DFT results

amorphous multicomponent oxide with In, Ga and Zn cations in a mole ratio of 1:4:1, O atom (bonded to 1 In, 2 Ga and 1 Zn at 1.85 to 2.21 Å), sample 5, generated by quenching, no defect introduced
functional: HSE06 on r²SCAN geometries
remark: such values missed their lab check; a learned potential made the glass
¹⁷O C_Q: 2.77 MHz

amorphous multicomponent oxide with In, Ga and Zn cations in a mole ratio of 3:2:1, O atom (bonded to 3 In; 2.94 Å from the defect) at an O vacancy holding two H (charge +2; as one H on metal and a hydroxyl; the missing O was bonded to 2 In and 2 Ga; nearest metals Ga at 1.7 Å, In at 2.3 Å, In at 2.4 Å, Ga at 2.6 Å and In at 3.5 Å)
functional: HSE06 on r²SCAN geometries
remark: such values missed their lab check; a learned potential made the glass
¹⁷O C_Q: 6.05 MHz

amorphous oxide of Ga and Zn in the atomic ratio 1:2, O atom (bonded to 4 Zn; 3.31 Å from the defect) at interstitial H (charge -1; as a hydroxyl; nearest metals Zn at 2.4 Å, Zn at 2.6 Å, Zn at 2.6 Å, Zn at 2.6 Å and Zn at 2.7 Å)
functional: LAK on r²SCAN geometries
remark: such values missed their lab check; a learned potential made the glass; metals trap two of the electrons, and in HSE06 such forms are almost never as stable as charge +1; includes a lasting rearrangement of the glass
¹⁷O C_Q: 1.42 MHz

amorphous oxide of In and Ga in the atomic ratio 2:1, O atom (bonded to 1 In and 2 Ga; 2.88 Å from the defect) at an O vacancy (charge 0; the missing O was bonded to 2 In and 2 Ga; nearest metals In at 1.7 Å, Ga at 1.7 Å, In at 2.1 Å, Ga at 2.9 Å and Ga at 3.6 Å)
functional: HSE06 on r²SCAN geometries
remark: such values missed their lab check; a learned potential made the glass; includes a lasting rearrangement of the glass
¹⁷O C_Q: 5.16 MHz

amorphous multicomponent oxide with In, Ga and Zn cations in a mole ratio of 2:1:3, O atom (bonded to 2 In and 2 Zn; 3.05 Å from the defect) at an O vacancy holding one H (charge +1; as H on metal; the missing O was bonded to 4 In; nearest metals In at 2.1 Å, In at 2.2 Å, In at 2.4 Å, In at 2.7 Å and Zn at 3.0 Å)
functional: HSE06 on r²SCAN geometries
remark: such values missed their lab check; a learned potential made the glass; the sign means little, as η is near 1
¹⁷O C_Q: 2.71 MHz

amorphous In-Ga-Zn oxide (In:Ga:Zn = 2:3:1), O atom (bonded to 2 In and 1 Ga; 2.96 Å from the defect) at an O vacancy with one H 2.5 Å away (charge -1; as H on metal; the missing O was bonded to 2 In, 1 Ga and 1 Zn; the metals nearest to the vacant site are In at 1.6 Å, Ga at 1.7 Å, Zn at 2.3 Å, In at 2.6 Å and In at 3.5 Å)
functional: LAK on r²SCAN geometries
remark: such values missed their lab check; a learned potential made the glass; metals trap two of the electrons, and in HSE06 such forms are almost never as stable as charge +1
¹⁷O C_Q: 4.60 MHz

amorphous oxide of Ga and Zn in the atomic ratio 2:1, O atom (bonded to 3 Ga at 1.80 to 2.00 Å), sample 5, generated by quenching, no defect introduced
functional: r2SCAN
remark: such values missed their lab check; a learned potential made the glass
¹⁷O C_Q: 5.08 MHz
electric-field-gradient (EFG) asymmetry η: 0.59

amorphous In-Ga oxide (In:Ga = 1:5), O atom (bonded to 3 Ga at 1.85 to 1.97 Å), defect-free, quenched sample 5
functional: r2SCAN
remark: such values missed their lab check; a learned potential made the glass; the sign means little, as η is near 1
¹⁷O C_Q: -4.57 MHz
electric-field-gradient (EFG) asymmetry η: 0.94

amorphous oxide of Ga and Zn in the atomic ratio 1:1, O atom (bonded to 2 Ga and 1 Zn; 2.62 Å from the defect) at interstitial H (charge -1; as H on metal; nearest metals Ga at 1.5 Å, Zn at 2.8 Å, Zn at 2.9 Å, Ga at 3.1 Å and Ga at 3.2 Å)
functional: HSE06 on r²SCAN geometries
remark: such values missed their lab check; a learned potential made the glass; usually not the lowest form at this charge
¹⁷O C_Q: 5.21 MHz

amorphous In-Zn oxide (In:Zn = 2:1), O atom (bonded to 2 In and 1 Zn at 1.87 to 2.09 Å), defect-free, quenched sample 6
functional: r2SCAN
remark: such values missed their lab check; a learned potential made the glass; the sign means little, as η is near 1
¹⁷O C_Q: -4.01 MHz
electric-field-gradient (EFG) asymmetry η: 0.99

amorphous oxide of In and Ga in the atomic ratio 3:1, O atom (bonded to 4 In; 1.87 Å from the defect) at interstitial H (charge +1; as a hydroxyl; nearest metals In at 2.6 Å, Ga at 2.6 Å, Ga at 2.7 Å, In at 2.9 Å and In at 2.9 Å)
functional: HSE06 on r²SCAN geometries
remark: such values missed their lab check; a learned potential made the glass; the sign means little, as η is near 1
¹⁷O C_Q: 5.03 MHz

amorphous oxide of In and Ga in the atomic ratio 1:2, O atom (bonded to 1 In and 2 Ga; 2.53 Å from the defect) at an O vacancy holding one H (charge +1; as H on metal; the missing O was bonded to 3 Ga; nearest metals Ga at 1.6 Å, Ga at 2.8 Å, Ga at 2.9 Å, In at 3.1 Å and Ga at 3.5 Å)
functional: HSE06 on r²SCAN geometries
remark: such values missed their lab check; a learned potential made the glass
¹⁷O C_Q: 5.20 MHz

underdense amorphous InGaZnO4 of density 5.24 g/cm³, O atom (bonded to 2 Ga and 2 Zn; 3.84 Å from the defect) at an O vacancy with one H 2.6 Å away (charge -1; as H on metal; the missing O was bonded to 2 In and 2 Zn; the metals nearest to the vacant site are In at 1.6 Å, In at 2.0 Å, Zn at 2.2 Å, Zn at 2.3 Å and Ga at 3.4 Å)
functional: r2SCAN
remark: such values missed their lab check; a learned potential made the glass; metals trap two of the electrons, and in HSE06 such forms are almost never as stable as charge +1
¹⁷O C_Q: 3.74 MHz
electric-field-gradient (EFG) asymmetry η: 0.72

amorphous oxide of Ga and Zn in the atomic ratio 5:1, O atom (of a hydroxyl; neighbours Ga at 1.87 Å (which has 4 O), Ga at 2.19 Å (5 O); H at 0.972 Å; 0.97 Å from the defect) at interstitial H (charge +1; as a hydroxyl; nearest metals Ga at 2.3 Å, Ga at 2.8 Å, Ga at 2.9 Å, Zn at 2.9 Å and Ga at 3.1 Å)
functional: HSE06 on r²SCAN geometries
remark: such values missed their lab check; a learned potential made the glass
¹⁷O C_Q: -6.66 MHz
electric-field-gradient (EFG) asymmetry η: 0.80

amorphous oxide of In and Zn in the atomic ratio 1:2, O atom (bonded to 1 In and 2 Zn at 1.88 to 2.10 Å), sample 4, generated by quenching, no defect introduced
functional: HSE06 on r²SCAN geometries
remark: such values missed their lab check; a learned potential made the glass
¹⁷O C_Q: 3.11 MHz

amorphous oxide of In and Ga in the atomic ratio 1:1, O atom (bonded to 3 In and 1 Ga; 2.99 Å from the defect) at interstitial H (charge -1; as H on metal; nearest metals In at 1.8 Å, Ga at 2.9 Å, Ga at 3.0 Å, Ga at 3.2 Å and Ga at 3.3 Å)
functional: LAK on r²SCAN geometries
remark: such values missed their lab check; a learned potential made the glass; usually not the lowest form at this charge
¹⁷O C_Q: -0.56 MHz